Simulation summary

Formula  Symmetry  Method  Computed direct band gap [eV]
PbSbO$_{2}$Cl  I4mm, tetragonal  HSE  3.00